Computed values

formula  case  functional  remark  (+2/0) charge transition level above the a-In2O3 VBM [eV]
Al-decorated O vacancy (2 adjacent Hf replaced with 2 Al) in the vicinity of the a-HfO2-on-a-In2O3 interface  distance from interface 1 into the amorphous HfO2: 1.0 Å  r2SCAN meta-GGA  one site in one model; the same calculation in HSE06 missed its lab check  0.40